DFT results

Si(100)-(2×1), with one NH2 and one H on each dimer, and every NH2 on the same side of the row, gain peak (mostly the scissor of NH2 bonded to Si) in the infrared difference spectrum (after less before, reacting groups only, field normal to the surface, 20 cm-1 line width) of the step N-H* + MoO2Cl2 → N-MoO2Cl* + HCl, 1.2 nm² cell by r²SCAN+rVV10 (remark: not checked against measurements; this method's intensities are noisy on Si and Ge, and weak ones by twofold or more; the product may have lower forms) -> infrared intensity per cell of a single line as high as the gain peak 5.3 km/mol
α-cristobalite SiO2(101) with 4.9 single silanols per nm², gain peak (mostly the umbrella of CH3 bonded to In) in the infrared difference spectrum (after less before, reacting groups only, field normal to the surface, 20 cm-1 line width) of the step O-H* + InMe3 → O-InMe2* + CH4, 1.6 nm² cell by r²SCAN+rVV10 (remark: not checked against measurements; the product may have lower forms) -> infrared intensity per cell of a single line as high as the gain peak 1.4 km/mol